[PBEsol ΔSCF on r²SCAN+rVV10 geometries] hydroxylated m-ZrO2(-111) slab with 4.5 bridge-bonded OH per nm² of surface, surface Zr atom (bonded to 6 O, and to O of the adsorbate; 1.3 Å below the adsorbate-free surface's top heavy atom) beside reacted dicobalt hexacarbonyl tert-butylacetylene (rearranged), coverage 0.75 × 10¹⁴ cm⁻² (remark: its lab check passed, but had no case like this; other products may be lower; less sure for a transition metal in a compound): XPS chemical shift of Zr 3d5/2 from the substrate component = 0.09 eV